Calculated properties

RhAg4 (I4/m), +2.4% uniaxial strain along [001] by PBEsol => average volume per atom 16.0 Å³/atom
PdCuGa2 (Fm-3m) by GAM => E_form -0.52 eV per atom